Computed values

| formula | case | method | remark | log10 of the site-normalized net reaction rate in s⁻¹ at 150 °C, with competing channels neglected | log10 of the site-normalized net reaction rate in s⁻¹ at 250 °C, with competing channels neglected | log10 of the site-normalized net reaction rate in s⁻¹ at 350 °C, with competing channels neglected |
|---|---|---|---|---|---|---|
| amorphous SiO2 with 4.1 OH/nm² | reaction Ru(PhEt)(Et-chd) → Ru(PhEt)* + Et-chd (Ru(PhEt)(Et-chd) = (1-ethyl-1,4-cyclohexadiene)(ethylbenzene)ruthenium) at a full inhibitor layer of (dimethylamino)trimethylsilane (bound by SiMe3(NMe2) + H* → SiC3H9* + C2H7N; 2.8 per nm²), less one molecule per cell,, A = 1.45 nm², P = 10 Pa | transition-state theory on optB88-vdW//r²SCAN+rVV10 | not checked against measurements; a spectator ligand has slipped on or left its metal; from a constrained structure, not a true saddle; one patch of a glass that a learned potential made; the constraint may raise the top; the slab has a lower form; the top is only rough; with estimated vibrations | -25.8 | -21.3 | -18.2 |